Formula & Space group & Case & Theory & Theoretical bandgap [eV] \\
\hline
Ga$_8$SnGeO$_{16}$ & No. 2 & -1% biaxial strain in the (010) plane & SCAN & 2.82 \\
zirconium tin carbide MAX phase & - & - & DFT (PBEsol) & 0.00 \\